Simulation summary

Compound; Space group; System; Functional; Remark; Result
hexagonal BN; -; vacant N site (VN), at the measured lattice, charge 0, spin 1/2, about Cs symmetry, nucleus: N with 3 B at 1.44 to 1.45 Å, 3.94 Å from the atom with the most spin, mean of 2 alike; HSE06; -; "principal component of A(¹⁴N) with the smallest absolute value 0.49 MHz; intermediate-magnitude principal value of the ¹⁴N hyperfine tensor 0.52 MHz; principal ¹⁴N hyperfine coupling constant of largest magnitude 1.26 MHz; part of the ¹⁴N hyperfine constant a_iso due to core-electron spin polarization -0.16 MHz"
TiAlN2; I41/amd; Cu migration by the vacancy mechanism, an ordered alloy, on N's site, paired with a vacancy of N; RPBE on r2SCAN geometries; "not checked against measurements; activation energies built on it missed their lab check"; "3D migration barrier 3.21 eV; peak energy of the highest impurity–vacancy exchange step, measured from the most strongly bound impurity–vacancy pair 1.58 eV"
Al3Sc; Pm-3m, #221; random distribution of interstitial carbon, concentration of 2.9 per 100 host sites; r2SCAN on PBEsol geometries; -; Fermi-level DOS per atom 0.30 states/(eV atom)
NH3 over fluorinated m-ZrO2(001) (7.5 F_br per nm²); -; associative (non-dissociative) adsorption at 0.93 nm⁻²; rev-vdW-DF2//r2SCAN+rVV10; not checked against measurements; adsorption energy E_ads (negative = exothermic) -1.34 eV
amorphous SiO2 with 4.1 OH per nm²; -; reaction O-H* + SiPh(OMe)3 → O-Si(OMe)3* + C6H6 (first ligand exchange), 1.45 nm² cell; rev-vdW-DF2//r2SCAN+rVV10; "r2SCAN+rVV10 missed its lab check on barriers; one patch of a glass that a learned potential made"; "activation energy with respect to the adsorbed reactant 1.64 eV; ΔETS with reactants at infinite separation as reference 0.27 eV; activation energy of the reverse reaction starting from the adsorbed products 2.27 eV; ΔE‡_overall, largest rise from any state to a subsequent one, desorption step included 1.64 eV"
MoO2Cl2 adsorbed on a free monolayer of MoS2; -; coverage 0.72 per nm², intact; r2SCAN+rVV10; not checked against measurements; adsorption energy E_ads (negative = exothermic) -0.41 eV
TiB2; P6/mmm, #191; substitutional Co on the Ti site (CoTi), chemical potentials bounded by the elemental phases or spontaneous vacancy formation, competing compounds not considered; optB86b-vdW on r2SCAN geometries; "not checked against measurements; may not be converged with the cell's size"; "E_sol(Co), Ti-rich, μ_Co = E_bulk(Co) 4.34 eV; E_sol(Co), B-rich, μ_Co = E_bulk(Co) 1.05 eV"
Ta adatom on free-standing 1H-WSe2 monolayer with a W monovacancy; -; adsorbed from above; r2SCAN+rVV10; this method missed its lab check; out-of-plane position relative to the sheet centre plane 0.00 Å
amorphous TaB2 with one added Cu atom; -; inserted into the largest voids, then relaxed, average over sites; PBEsol on r2SCAN geometries; "the same calculation in r2SCAN missed its lab check; a learned potential made the glass; other atoms move most in some hops; single hops understate the barrier to diffusion"; "lowest single-hop migration barrier 1.82 eV; E_sol at the saddle point of the easiest hop, referenced to bulk Cu 2.19 eV"
cubic diamond (C); -; substitutional Ir (IrC), N_defect = 1e20 cm^-3, charge state +1, free-carrier scattering omitted; HSE06 (partly with r2SCAN force constants) + T-matrix and Boltzmann transport; "the same calculation in r2SCAN missed its lab check on dopants that give free carriers; from a small supercell, whose images affect the defect strongly"; "average phonon-defect scattering rate at 4 THz 84 ns⁻¹; average phonon-defect scattering rate at 6 THz 230 ns⁻¹; average phonon-defect scattering rate at 8 THz 57 ns⁻¹; average phonon-defect scattering rate at 12 THz 45 ns⁻¹; average phonon-defect scattering rate at 16 THz 88 ns⁻¹; average phonon-defect scattering rate at 24 THz 110 ns⁻¹"
neutral B atom interacting with a neutral Pd atom in vacuum; -; lowest-lying state found, taken as positive with the positive pole at Pd; scalar-relativistic r2SCAN; -; "electric dipole moment at an internuclear distance of 0.4 Å -1.10 D; electric dipole moment at an internuclear distance of 0.45 Å -1.50 D; electric dipole moment at an internuclear distance of 0.5 Å -1.79 D; electric dipole moment at an internuclear distance of 0.6 Å -2.42 D; electric dipole moment at an internuclear distance of 0.7 Å -3.53 D; electric dipole moment at an internuclear distance of 0.8 Å -0.63 D"
Al(Me-amd)Cl2 adsorbed on Al-terminated θ-CuAl2(001); -; Me-amd: N,N'-dimethylacetamidinate; rev-vdW-DF2; -; "nearest-neighbor distance from adsorbate Al to surface Al 2.79 Å; shortest N-Al distance (adsorbate N, surface Al) 1.92 Å; shortest C-Al distance (adsorbate C, surface Al) 2.17 Å; shortest Cl-Al distance (adsorbate Cl, surface Al) 2.30 Å; longest aluminum-nitrogen bond length in the adsorbate 2.02 Å; longest carbon-nitrogen bond length in the adsorbate 1.54 Å"
bare Mo(110); -; "reaction C5H7O2* + H2O → Hacac + OH* at a full inhibitor layer of acetylacetone (enol) (bound by Hacac → C5H7O2* + ½ H2; 3.3 per nm²), 1.54 nm² cell"; r2SCAN+rVV10; "this method missed its lab check on layers' densities and losses; a higher saddle may lie on the way; includes a rearrangement of the surface; the reference surface relaxed to a lower form"; energy barrier with respect to the adsorbed state 0.62 eV
monoclinic Hf0.5Zr0.5O2, space group P21/c, with Ga on 3.12% and Ta on 3.12% of cation sites; -; 0 GPa, Hf15Zr15GaTaO64 quasirandom supercell, single configuration; r2SCAN+rVV10; not checked against measurements; energy relative to the polar orthorhombic Pca2_1 phase -38.7 meV per formula unit
the reaction Co(CO)4* → Co(CO)3* + CO* on Si-terminated CoSi2(111) precovered with 3.6 CO per nm²; -; 1.12 nm² cell; harmonic transition-state theory on rev-vdW-DF2; "this method missed its lab check on clean surfaces' barriers; the barrier may be far too high, as the top wasn't joined to the reactant; no saddle, as the path falls straight to the products; may be too fast, as any rise to the separated fragments isn't counted"; "lg(k_fwd/s⁻¹) at 200 °C 10.0; lg(k_fwd/s⁻¹) at 300 °C 10.5; lg(k_fwd/s⁻¹) at 400 °C 10.9; log10 of the reactive sticking probability at 300 °C, assuming no blocking by the layer 0.0"
ionizing electron–HfF3(NH3) collision in the gas phase that yields the HfF3 cation, a neutral NH3 fragment and 2 free electrons; -; -; PBE0-D3(BJ)//ωB97X-D3(BJ); not checked against measurements; minimum energy thermochemically required for the reaction at 0 K 8.94 eV
gas-phase reaction Sc(OEt)3 + H2O → Sc(OH)(OEt)2 + EtOH; -; -; transition-state theory on PBE0-D3(BJ); "not checked against measurements; the saddle lies below the separated products; the reactants first form a complex; the barrier from the reactants' complex may be much higher"; decadic logarithm of the rate per molecule (s⁻¹) at T = 400 °C with 100 Pa of the co-reactant 6.7
the gas-phase dissociative electron attachment e⁻ + Mo(CO)(NH3) → Mo(NH3)⁻ + CO; -; -; PBE0-D3(BJ)//ωB97X-D3(BJ); not checked against measurements; minimum energy thermochemically required for the reaction at 0 K 1.22 eV
MoN(PF3)2* dissociation to Mo(PF3)2* and N* on β-Mo2N(001) (Mo/N termination); -; -; rev-vdW-DF2; this method puts whole depositions too far uphill; ΔrE for separately adsorbed species -0.39 eV
NH2 adsorbate on a hydroxylated monoclinic HfO2(-111) surface with terminal and bridging OH coverages of 2.3 and 2.3 per nm², respectively; -; associative (non-dissociative) adsorption at 0.76 nm⁻²; r2SCAN+rVV10; -; "Bader net charge on the adsorbed molecule or its fragments -0.01 e; vacuum level shift ΔE_vac due to adsorption -0.30 eV; absolute value of the Hirshfeld magnetic moment on the adsorbate 0.86 Bohr magnetons"
ZnO (P63mc) with Cd on 6.25% of the Zn sites (2.6×10²¹ cm⁻³); -; periodic array of neutral dopants, at the undoped r2SCAN lattice, no spin-orbit coupling; LAK on r2SCAN geometries; not checked against measurements; host-band free-carrier count per dopant 0.00
amorphous SiBCN with 8% H (modelled as Si28B24N54C8H10); -; reaction B-C + H2 → B-H + H-C of one molecule with one B-C bond, at one 1.72 Å bond picked for a low transition state, with the attacked B bonded to 1 N and 2 C, and the leaving C to 4 B at angles of 87°, 109° and 119° to the bond; r2SCAN on r2SCAN+rVV10 geometries; "not checked against measurements; the glass is a bond-switching model; this glass's gap and easiest reactions may be those of defects"; energy of the pre-reaction complex relative to the gas-phase molecule and the bare glass -0.06 eV
SiH3N(CH3)2(ads) on TiSi(210) (Si-term., b < c < a); -; -; detailed balance with unit sticking on r2SCAN+rVV10//rev-vdW-DF2; the same calculation in rev-vdW-DF2 missed its lab check on binding energies; "log10 of the desorption rate constant in s⁻¹ at 200 °C 1.2; log10 of the desorption rate constant in s⁻¹ at 300 °C 4.2; log10 of the desorption rate constant in s⁻¹ at 400 °C 6.3"
V_O near the interface of amorphous SiO2 deposited on monolayer MoS2; -; z = 2.7 Å into a-SiO2 (z = 0 at interface 1), bonding neighbors: 2 Si; HSE06+D3(BJ); "one site in one model; this method missed its lab check"; isotropic 29Si hyperfine parameter at the most spin-polarized atom in charge state +1 -1283.8 MHz
diamond cubic Si; -; C interstitial defect (C_i), neutral charge state; r²SCAN; "rough, as its electronic state depends on the k-points; rough, as an atom is too loosely held to be harmonic"; "on-site force constant of C along the softest direction 1.4 eV/Å²; C self-force constant in the principal direction of intermediate stiffness 29.6 eV/Å²; C self-force constant along the stiffest principal axis 33.2 eV/Å²"
T-phase (P42/nmc) Hf0.5Zr0.5O2 (100) film with 16 layers of metal ions and vacuum on both sides; -; indices defined for lattice constants 3.6, 3.6, 5.2 Å, hafnium and zirconium occupying alternate planes, nothing adsorbed; r2SCAN+rVV10; not checked against measurements; "mean bond length in cation plane 7 from each surface, averaged over both sides 2.146 Å; mean bond length in cation plane 8 from each surface, averaged over both sides 2.150 Å"
HBr on pristine hexagonal wurtzite ZnO(10-10); -; associative (non-dissociative) adsorption at 0.75 nm⁻²; rev-vdW-DF2//r2SCAN+rVV10; "not checked against measurements; at best metastable, as a reacted form is lower in r2SCAN+rVV10"; adsorption energy E_ads (negative = exothermic) -0.54 eV
bare, unpassivated amorphous InGaZnO4; -; N atom (bonded to 2 C and Sn, and to In of the surface) of intact adsorbed Sn(NMe2)4, surface coverage 0.86 nm⁻²; HSE06 ΔSCF on r2SCAN+rVV10 geometries; "not checked against measurements; one small patch, and a learned potential made the glass"; N 1s BE shift vs. N bonded to 2 C and Sn in Sn(NMe2)4(g) 0.70 eV
the gas-phase reaction TiCl3(Me-amd) → TiCl2(Me-amd) + Cl; -; Me-amd: N,N'-dimethylacetamidinato; a collision-limit estimate on CCSD(T)//PBE0-D3(BJ); not checked against measurements; "upper limit of log10 k∞ (k∞ in s⁻¹) at 200 °C -19.4; upper limit of log10 k∞ (k∞ in s⁻¹) at 300 °C -13.1; upper limit of log10 k∞ (k∞ in s⁻¹) at 400 °C -8.7"
an isolated pair of neutral F and La atoms; -; lowest electronic state found, relative to the separate atoms; scalar-relativistic Hartree-Fock; not checked against measurements; "E_int at R = 0.6 Å 558.2 eV; E_int at R = 0.7 Å 343.1 eV; E_int at R = 0.8 Å 206.5 eV; E_int at R = 0.9 Å 121.7 eV; E_int at R = 1 Å 71.16 eV; E_int at R = 1.1 Å 41.41 eV"
the reaction Ta(CH3)Cl2* → Ta(CH3)Cl* + Cl* on Si-terminated TaSi2(10-12); -; -; harmonic transition-state theory on r2SCAN+rVV10//rev-vdW-DF2; the same calculation in rev-vdW-DF2 missed its lab check on barriers; lg(k_rev/s⁻¹) at 300 °C, site-normalised, unit coverages 7.6
zinc blende Si0.5Ge0.5; F-43m, #216; Zn interstitial defect (Zn_i), ordered alloy, total magnetic moment 1 μB for q = +1 and 0 μB for q = 0; DD-r2SCAN; -; "total mass-weighted distortion ΔQ (+1/0) 0.48 amu^½ Å; largest atomic displacement between the +1 and 0 charge states 0.02 Å"